Computed values

At the r2SCAN ΔSCF on r2SCAN+rVV10 geometries level, a C atom (in a molecule with no bond to the surface; bonded to 2 C and F; one of 2 alike) of intact adsorbed hexafluorobutadiene on amorphous SiO2 with 4.1 OH per nm² (coverage 0.69 per nm²) (remark: not checked against measurements; one small patch, and a learned potential made the glass; the surface is metastable, as it has a lower form) shows a core-level C 1s binding-energy shift (relative to C bonded to 2 C and F in gaseous C4F6) of -0.76 eV, an initial-state part of the C 1s shift (relative to C bonded to 2 C and F in gaseous C4F6) of 0.04 eV and a final-state (screening) part of the C 1s shift (relative to C bonded to 2 C and F in gaseous C4F6) of -0.80 eV.
According to PBEsol ΔSCF on r2SCAN+rVV10 geometries, a C atom (in C12H13Ru; bonded to H, 2 C and Ru; C-C 1.44 to 1.52 Å, C-Ru 2.19 Å) of reacted (benzene)(1,3-cyclohexadiene)ruthenium (split into C12H13Ru (on Ru) and H (on Ru)) on bare Ru(0001) (coverage 0.99 per nm²) (remark: not checked against measurements; other products may be lower) has a core-level C 1s binding-energy shift (relative to C bonded to H, 2 C and Ru in gaseous Ru(C6H6)(chd), 1.43, 1.52 and 2.16 Å from its heavy neighbours, after adding the adsorbate-free surface's work function) of -0.26 eV.